{"formula": "AlN(112̄0) (clean surface)", "case": "neutral Sc atom on Al's site, 1.07 nm² cell", "xc": "r²SCAN+rVV10", "mean length of the Sc atom's bonds to the host (in the top atomic layer) [Å]": 2.03, "mean length of the Sc atom's bonds to the host (in the second atomic layer) [Å]": 2.06, "mean length of the Sc atom's bonds to the host (in the third atomic layer) [Å]": 2.06, "mean length of the Sc atom's bonds to the host (in the fourth atomic layer) [Å]": 2.05, "mean length of the Sc atom's bonds to the host (in the fifth atomic layer) [Å]": 2.05}